InGa3Al4As8 in R3m / GGA-PBEsol / effective mass of electrons: 0.06 mₑ
YSc2AlInN5 in Cm / MVS / effective mass of electrons: 0.43 mₑ
BeGePAs in I212121 / DFT-LDA / effective mass of electrons: 0.31 mₑ
Sn2Cd2SSe3 in R3m / HSE / effective mass of electrons: 0.17 mₑ
Fr2TlInCl6 in Fm-3m / HSE / effective mass of electrons: 0.39 mₑ
Na2AgNbO4 in I-42m / r²SCAN / effective mass of electrons: 0.64 mₑ
TiGe3C4 in P3m1 / GLLB-SC / effective mass of electrons: 0.74 mₑ
In2Te5 in I4/m / GGA-PBEsol / effective mass of electrons: 0.30 mₑ
Cs2RbK3TeS2Se3 in P1 / r²SCAN / effective mass of electrons: 0.43 mₑ
BeCd2HgTe4 in I-42m / GAM / effective mass of electrons: 0.05 mₑ
Li3BiSe3S in Cm / rev-vdW-DF2 (remark: doubtful) / effective mass of electrons: 0.52 mₑ
Sr2Br3Cl in P-4m2 / r²SCAN / effective mass of electrons: 0.34 mₑ
YLuAl2O6 in R-3 / GGA-PBEsol / effective mass of electrons: 0.43 mₑ
Li2AgPSe3S in Cm / r²SCAN (remark: doubtful) / effective mass of electrons: 0.57 mₑ
SnZrI4Cl2 in P-1 / GGA-PBEsol / effective mass of electrons: 0.36 mₑ
Ga2Te2Se in I4_1md / r²SCAN / effective mass of electrons: 0.42 mₑ
RbNa2P in Fm-3m / r²SCAN / effective mass of electrons: 0.16 mₑ
CdGeTeO6 in P312 / r2SCAN+rVV10 / effective mass of electrons: 0.28 mₑ
LaSe2Cl2 in C2/m / r2SCAN+D3(BJ) (remark: doubtful: the gap is so narrow that the bands may be inverted) / effective mass of electrons: 0.43 mₑ
Ba2SrS3 in Immm / v2-sregTM (remark: doubtful) / effective mass of electrons: 0.44 mₑ
LiSr2NS in P4/mmm / r²SCAN / effective mass of electrons: 0.30 mₑ
MgLu2HfO6 in R-3 / r2SCAN+D3(BJ)-ATM / effective mass of electrons: 0.50 mₑ
TiHfPtSe6 in P312 / optB88-vdW (remark: doubtful) / effective mass of electrons: 1.28 mₑ
SrSeS in Cmcm / GLLB-SC / effective mass of electrons: 0.54 mₑ